- α-cristobalite SiO2(101) slab with single (Q3) silanols at a coverage of 4.9 nm⁻², surface O atom (bonded to Si, and to Sr of the adsorbate; 0.3 Å below the adsorbate-free surface's top heavy atom) beside reacted Sr(C5Me5)2 (split into C10H15Sr (on O) and C10H16 (with H from the slab, with no bond to the surface)), adsorbate coverage of 0.61 per nm²: HSE06 ΔSCF on r2SCAN+rVV10 geometries (remark: its lab check passed, but had no case like this; other products may be lower) core-level O 1s binding energy (from the vacuum level of the adsorbate-free surface, calibrated to one measured line) 535.01 eV, core-level O 1s binding-energy shift (relative to the substrate's own line) -2.94 eV
- pristine (-111) facet of m-HfO2, surface O atom (bonded to 2 Hf, and to Nb of the adsorbate; 0.2 Å above the adsorbate-free surface's top heavy atom) beside reacted NbCl5 (split into Cl4Nb (on Hf and O) and Cl (on Hf)), adsorbate coverage of 0.76 per nm²: PBEsol ΔSCF on r2SCAN+rVV10 geometries (remark: its lab check passed, but had no case like this; other products may be lower) core-level O 1s binding energy (from the vacuum level of the adsorbate-free surface, calibrated to one measured line) 536.23 eV, core-level O 1s binding-energy shift (relative to the substrate's own line) 0.58 eV
- hydroxylated monoclinic ZrO2(-111), with 4.5 bridging OH per nm², surface O atom (bonded to 3 Zr, and to Zr of the adsorbate; 0.9 Å below the adsorbate-free surface's top heavy atom) beside the adsorbed product of the step O-Zr(C5H5)(NMe2)2* → O-Zr(C5H5)(NMeCH2)* + HNMe2 (earlier: ZrCp(NMe2)3 binds at O-H and loses NMe2 as HNMe2), coverage 0.75 per nm²: r2SCAN ΔSCF on r2SCAN+rVV10 geometries (remark: its lab check passed, but had no case like this; the product may have lower forms) core-level O 1s binding energy (from the vacuum level of the adsorbate-free surface, calibrated to one measured line) 534.69 eV, core-level O 1s binding-energy shift (relative to the substrate's own line) 0.03 eV, initial-state part of the O 1s shift (relative to the substrate's own line) 0.11 eV, final-state (screening) part of the O 1s shift (relative to the substrate's own line) -0.08 eV
- bare α-Al2O3(0001), O atom (bonded to C, and to Al of the surface) of intact adsorbed HCHO, coverage 0.73 per nm²: r2SCAN ΔSCF on r2SCAN+rVV10 geometries core-level O 1s binding energy (from the vacuum level of the adsorbate-free surface, calibrated to one measured line) 536.17 eV, core-level O 1s binding-energy shift (relative to the substrate's own line) 0.83 eV, initial-state part of the O 1s shift (relative to the substrate's own line) -0.03 eV, final-state (screening) part of the O 1s shift (relative to the substrate's own line) 0.86 eV